Computed values

formula & space group & system & theory & remark & result \\
\hline
forsterite (magnesium orthosilicate) & Pnma, orthorhombic & vacancy on the O sublattice ($\mathrm{V_{O}}$) & r²SCAN, against HSE06's band edges & - & oxygen vacancy donor level below the conduction band minimum 3.42 eV; depth of the defect's deepest level from the nearer band edge 3.28 eV \\
ordered inverse spinel zinc orthotitanate & - & vacancy on the O sublattice ($\mathrm{V_{O}}$) & r²SCAN, against HSE06's band edges & - & oxygen vacancy donor level below the conduction band minimum 1.34 eV; depth of the defect's deepest level from the nearer band edge 1.34 eV \\
erbium phosphate & I4$_{1}$/amd, tetragonal & vacancy on the O sublattice ($\mathrm{V_{O}}$) & r²SCAN, against HSE06's band edges & 4f levels left out & oxygen vacancy donor level below the conduction band minimum 5.41 eV; depth of the defect's deepest level from the nearer band edge 2.67 eV; acceptor level above the VBM 7.06 eV \\
lanthanum lutetium oxide & Pnma, orthorhombic & vacancy on the O sublattice ($\mathrm{V_{O}}$) & r²SCAN, against HSE06's band edges & - & oxygen vacancy donor level below the conduction band minimum 2.24 eV; depth of the defect's deepest level from the nearer band edge 3.09 eV; acceptor level above the VBM 5.35 eV \\
Ca6HfO8 & Fm-3m & O vacancy & r²SCAN, against HSE06's band edges & - & oxygen vacancy donor level below the conduction band minimum 1.62 eV; depth of the defect's deepest level from the nearer band edge 2.69 eV \\
SrPdTeO6 & P312 & O vacancy & r²SCAN, against HSE06's band edges & - & oxygen vacancy donor level below the conduction band minimum 1.78 eV; depth of the defect's deepest level from the nearer band edge 1.64 eV; acceptor level above the VBM 2.72 eV \\
InNa$_{3}$O$_{3}$ & P2$_{1}$/c, monoclinic & vacancy on the O sublattice ($\mathrm{V_{O}}$) & r²SCAN, against HSE06's band edges & - & oxygen vacancy donor level below the conduction band minimum 1.17 eV; depth of the defect's deepest level from the nearer band edge 1.25 eV \\